DFT results

r2SCAN gives monoclinic La₄CoTe (C2/c) an average Bader volume of La of 32.2 Å3, an average Bader volume of Co of 24.1 Å3 and an average Bader volume of Te of 42.0 Å3.

r2SCAN predicts that tetragonal MnNi₉Ga₂ (P4/mmm) has a nearest-neighbour Ni–Ga distance of 2.50 Å, a first-neighbor distance r(Ni–Ni) of 2.50 Å and a nearest-neighbour Mn–Ni distance of 2.51 Å.

r2SCAN gives Ti3Co4In (R-3m) a formation energy of -0.4 eV per atom.

r2SCAN gives tetragonal Au₄In₃Sn (I4/mmm) a σ_abs/V for a small spherical nanoparticle in water at λ = 400–700 nm of 6.6 μm²/μm³ and a σ_abs/V for a small spherical nanoparticle in water at λ = 700–1350 nm of 2.1 μm²/μm³.